Simulation summary

## Sb2Se3 (Pnma), sheet, 2 layers
HSE06@PBE results
computed band gap: 1.20 eV
experiment: bulk Sb2Se3 (orthorhombic, Pnma): band gap 1.2 eV (0 K, approximate)

## Zn5S3Te2 (C2)
r²SCAN results
hole effective mass (harmonic mean over directions): 0.376 m₀

## cobalt monoaluminide (CoAl), (001) slab, roughly 12 angstroms thick, using the ordered phase's crystallographic axes
GGA-PBEsol results
computed band gap: 0.00 eV

## rock-salt LaTe (Fm-3m), (001) surface, 9.7 Å film
PET-OMat-S (machine-learned potential) results
E_surf: 0.33 J/m^2

## ordered Hf0.5Zr0.5O2 (100) (Pmmn), t_film = 3.6 Å
GGA-PBE results
remark: doubtful: it includes the strain energy of another functional's geometry
E_surf: 0.88 J/m^2

## Mg3Br4Cl2, 2D sheet
HSE results
ionization potential (IP): 8.41 eV

## alpha-cristobalite silicon(IV) oxide (100), t_film = 12.6 Å
PBE+D3(BJ) results
computed band gap: 2.49 eV
experiment: bulk SiO2 (phase not stated): band gap 8.6 eV

## SnPtS4 (P2/m)
LDA (VWN) results
computed band gap: 0.57 eV

## AgInI4 (P2/m), 2D sheet, 1 monolayer
GGA-PBE results
ionization potential (IP): 5.54 eV

## 4H-copper (0001) (P6_3/mmc), t_film = 6.2 Å
MS2 results
remark: doubtful
density of states within about 0.2 eV of the Fermi energy: 0.348 states/eV per atom

## YIrAl (Imma), Zn-on-Al substitution, dopant: Zn, 25%
r²SCAN results
density of states within about 0.4 eV of the Fermi energy: 0.564 states/eV per atom

## Y5In3O12 (P1)
GGA-PBEsol results
ΔH_f: -2.84 eV atom⁻¹

## HfNiSi, (110) film, about 10 Å thick (on the ordered crystal's own axes), with V for the outermost Hf
GGA-PBEsol results
net spin moment: 0.13 μB per atom

## ordered Ta0.25Nb0.75Ru (Cmmm)
RPBE results
density of states within about 0.2 eV of the Fermi energy: 0.874 states/eV per atom

## ordered BiSbSe1.5Te0.5S (Pm)
PBEsol+D3 results
remark: doubtful: it includes the strain energy of another functional's geometry
ΔH_f: -0.30 eV atom⁻¹

## ordered Ge2.5Si0.5C (P3m1)
GGA-PBE results
density of states within about 0.4 eV of the Fermi energy: 0.127 states/eV per atom